At the LDA+SOC level, the Co-Pt-Pd compound Co2PtPd (P4/mmm, No. 123) (spins alternating (100) planes) shows a net spin moment of 0.0 μB per atom.
At the DFT (r2SCAN) level, the Fe-Pt-Ni compound FePt3Ni12 (P4/mmm, No. 123) (on the lattice of FeCo3Ni12) shows a net spin moment of 0.8 μB per atom.
At the DFT (r2SCAN) level, Pu2SOF2 (P-4m2, No. 115) (P-4m2 order with 67% unlike pairs) shows a net spin moment of 1.7 μB per atom.
At the DFT (PBEsol) level, a sheet of chromium telluride CrTe2 shows a net spin moment of 0.8 μB per atom.